Simulation summary

Task: estimate the DFT (PBEsol) result for Rh5Sc in #65.
Answer: density of states within about 0.4 eV of the Fermi level 1.152 states/eV per atom and highest zone-centre vibration of the computed cell 259.3 cm⁻¹

Q: What does DFT (r2SCAN) give for InIrO4 in #109?
A: The density of states within about 0.4 eV of the Fermi level is 0.520 states/eV per atom.

Task: estimate the DFT (r2SCAN) result for V3Pd2 in I4/mmm.
Answer: density of states within about 0.4 eV of the Fermi level 0.852 states/eV per atom

Task: estimate the DFT (r2SCAN) result for PdSrSiGe2 in #42.
Answer: density of states within about 0.4 eV of the Fermi level 0.329 states/eV per atom

Task: estimate the rVV10 result for HfTa2Pt2S10 in C2/m (+0.75% biaxial strain in the (100) plane).
Answer: density of states within about 0.4 eV of the Fermi level 0.334 states/eV per atom, energy relative to the unstrained cell 0.936 meV/atom and mean in-plane stress, positive in tension 0.903 GPa

Q: What does BLYP give for Ca4PdPtAu2P4 in Imm2 (remark: doubtful)?
A: The density of states within about 0.4 eV of the Fermi level is 0.292 states/eV per atom.

Task: estimate the DFT (LDA) result for PdHf2Si2 in #71.
Answer: density of states within about 0.4 eV of the Fermi level 0.549 states/eV per atom

Q: What does DFT (LDA) give for Bi3Ni4In4Sb in #215?
A: The density of states within about 0.4 eV of the Fermi level is 0.463 states/eV per atom.